Calculations on HfTiCSb [No. 186] with PET-OMat-S (machine-learned potential) yield a bulk modulus of 137 GPa. With r2SCAN meta-GGA, we obtain for GaBiSSe3 [No. 1] a calculated band gap of 1.5 eV. Calculations on Sr2Cu2SiGe [No. 187] with mBEEF yield a volume of 23 Å³ per atom. With HSE06 hybrid DFT, we obtain for Ru3Ni2 [No. 65] a calculated band gap of 0.0 eV.